Computed values

Q: What does PBEsol ΔSCF on r²SCAN+rVV10 geometries give for a surface Ru atom (bonded to 6 Al and 4 Ru, and to F of the adsorbate; level with the adsorbate-free surface's top heavy atom; one of 2 alike) beside reacted MoF6 (split into F5Mo (on Al and Ru) and F (on Al and Ru)) on RuAl(110) (clean surface) (θ = 1.00 nm⁻²) (remark: its lab check passed, but had no case like this; other products may be lower)?
A: The Ru 3d5/2 core-level shift with respect to the substrate line is -0.12 eV.